Computed values

With r²SCAN+U, we obtain for Mn3P2O8 (space group P2_1/c) (temp. 300 K) a lattice contribution to the thermal conductivity parallel to a of 1.6 W/(m K), a b-axis lattice thermal conductivity of 2.1 W/(m K) and a phonon thermal conductivity parallel to c of 1.3 W/(m K). With r²SCAN+rVV10, we obtain for NbS8P2 (space group Cmce) a vibrational free energy at 50 K of 52 meV per atom, a vibrational free energy at 100 K of 49 meV per atom, a vibrational free energy at 200 K of 36 meV per atom, a vibrational free energy at 298 K of 13 meV per atom, a vibrational free energy at 600 K of -94 meV per atom and a vibrational free energy at 1000 K of -292 meV per atom.